intermediate 2 of Sc-O bond cleavage of ScF2(H2O)-OSc(OH)2(H2O), a cluster model of Sc2O3, by H2O2 in water with the O-O bond of H2O2 kept intact, 3 further explicit waters, etchant at 1 mol/L, a path on which the metal first binds the new group; at this point: with the bond whole and a new group other than water on the metal; B3LYP-D4/C-PCM; r(Sc–O_leaving) 2.093 Å